Simulation summary

AgBSe2 (space group I-42d) by r²SCAN+rVV10 -> volume 18.8 Å³/atom
Ho2CoGe6 (space group Amm2) by r2SCAN -> volume 18.9 Å³/atom